Calculated properties

Compound & Symmetry & Method & 589 nm absorption coefficient due to k-conserving transitions [per μm] & Theoretical maximum power conversion efficiency of a 0.5 μm thick solar cell from direct absorption [%] \\
\hline
Cs2Po & Fm-3m & r²SCAN+rVV10 shifted to the HSE06 gap & 0.00 & 8.2 \\
IrNiBa2O6 & Fm-3m & r²SCAN+U shifted to the HSE06 gap & 3.7 & 20.0 \\
Sr2PdTiO6 & Fm-3m & r²SCAN shifted to the HSE06 gap & 0.00 & 11.2 \\
CrAsTe & P213 & r²SCAN shifted to the HSE06 gap & 26 & 22.1 \\